Computed values

compound  symmetry  method  remark  result
Zr₃Zn₃N (111)  Fd-3m, No. 227  DFT-r2SCAN  -  E_surf 1.80 J/m^2
La₂Pd₃Si (101)  Pmm2, No. 25  DFT-r2SCAN  -  E_surf 1.11 J/m^2
Nb3Si2  P4/mbm  G₀W₀@r²SCAN  -  G0W0 electron lifetime at 2 eV 8.0 fs; electron λ_inel (2 eV, G₀W₀) 2.6 nm; electron λ_inel (5 eV, G₀W₀) 0.7 nm; G0W0 hole lifetime at 2 eV 8.7 fs; hole IMFP at 2 eV (G0W0) 2.2 nm
Hf₃SnO  Cmcm, No. 63  DFT-r2SCAN  -  net magnetic moment μ 0.00 μB per atom
wurtzite-stannite Cu₂MgSiSe₄  -  an optimally tuned hybrid with spin-orbit coupling  -  calculated band gap Eg 2.36 eV
BiRhTe  P2₁3, No. 198  AMSET without the carriers' screening of phonons (r²SCAN's bands fitted to HSE06's, with spin-orbit coupling)  -  n-type Seebeck coefficient S (10¹⁹ cm⁻³, 600 K, AMSET) -81 μV/K; polar optical phonon scattering rate of electrons in the pure crystal at 600 K 25.3 per ps; polar optical phonon (POP) fraction of intrinsic electron scattering at 600 K 91 %
LiZr₃In₄  I4/mmm, No. 139  r²SCAN+rVV10  the magnetic order is undecided  net magnetic moment μ 0.07 μB per atom
Mg₂HgTe₃  Cc, No. 9  Slack's formula on r²SCAN+rVV10's elastic constants  -  lattice thermal conductivity estimated with the Slack equation at 300 K 0.603 W/m-K